DFT results

formula & system & theory & remark & smallest-magnitude principal value of the ²⁹Si hyperfine tensor [MHz] & intermediate-magnitude principal value of the ²⁹Si hyperfine tensor [MHz] & largest-magnitude principal value of the ²⁹Si hyperfine tensor [MHz] \\
\hline
diamond cubic Si & carbon-vacancy complex, charge +1, spin 1/2, about C3v symmetry, nucleus: Si with 1 C at 1.91 Å and 3 Si at 2.38 to 2.41 Å, 1.91 Å from the atom with the most spin, mean of 3 alike & HSE & sensitive to the k-mesh; the isotropic part lacks core polarization & 33.0 & 33.7 & 35.8 \\